Q: What does LDA give for hexagonal Co2Al5 in P63/mmc, hexagonal?
A: The net magnetic moment μ is 0.00 μ_B/atom.

Q: What does r²SCAN+rVV10 give for Fe3Al2Si4 in Cmcm?
A: The net magnetic moment μ is 0.00 μ_B/atom.

Task: estimate the BLYP result for rock-salt CrN in Fm-3m (remark: in its own antiferromagnetic order).
Answer: net magnetic moment μ 0.00 μ_B/atom

Task: estimate the revPBE+D3 result for hexagonal Sc5Pb3 in P63/mcm, hexagonal.
Answer: net magnetic moment μ 0.00 μ_B/atom

Q: What does PBE+U give for garnet-type Co3Al2Si3O12 (remark: in its own antiferromagnetic order)?
A: The net magnetic moment μ is 0.00 μ_B/atom.

Task: estimate the BLYP result for cubic Yb2Ti2O7 in Fd-3m, cubic.
Answer: net magnetic moment μ 0.18 μ_B/atom

Task: estimate the optB86b-vdW result for EuVO4 in I41/amd.
Answer: net magnetic moment μ 1.00 μ_B/atom

Q: What does revPBE give for Y2C electride in R-3m?
A: The net magnetic moment μ is 0.14 μ_B/atom.